First-principles data

Ag<sub>2</sub>PdO<sub>2</sub> in C2/m, no. 12, neutral vacancy on the oxygen sublattice, 35-atom supercell, referenced to the pure elements / SevenNet-0 (machine-learned potential) / formation energy: 0.97 eV
RuNiCuAl<sub>2</sub>(110) in I4mm, no. 107, film 4.2 angstroms in thickness / r²SCAN / density of states within about 0.2 eV of the Fermi level: 0.804 states/eV per atom